- (OH + H)/AlN(10-10) (1 OH per top Al site, 1 H per top N site), etch step *Al + *OH + HF(g) → *Al-F + H2O(g) (HF turning OH into H2O), 0.93 nm² surface cell: r2SCAN+rVV10 (remark: the surface is metastable, as it has a lower form) Al-F distance at the transition state (a bond that the reaction forms) 2.52 Å, O-H distance at the transition state (a bond that the reaction forms) 1.08 Å, fluorine–hydrogen separation in the transition state for the bond that breaks 1.31 angstrom, oxygen–aluminum separation in the transition state for the bond that breaks 1.84 angstrom, lower bound on the magnitude of the TS imaginary frequency 240 cm⁻¹
- a-Al2O3 with 7.2 F atoms/nm², etch step *AlF2 + *O + HF(g) + HF(g) → *AlF2-F + *O-H + HF(g) (HF splitting its H-F bond over AlF2 and O, with a second HF as the proton's relay), initial bond lengths of the site's one Al: Al–F 1.65 and 1.72 Å, Al–O 1.79 and 1.82 Å, 1.11 nm² surface cell: r2SCAN+rVV10 (remark: one patch of a glass that a learned potential made; one site of one small amorphous model; the surface is metastable, as it has a lower form) Al-F distance at the transition state (a bond that the reaction forms) 2.05 Å, F-H distance at the transition state (a bond that the reaction forms) 1.53 Å, O-H distance at the transition state (a bond that the reaction forms) 2.11 Å, F-H distance at the transition state (a bond that the reaction breaks, shorter of two) 0.95 Å, F-H distance at the transition state (a bond that the reaction breaks, longer of two) 0.97 Å, lower bound on the magnitude of the TS imaginary frequency 398 cm⁻¹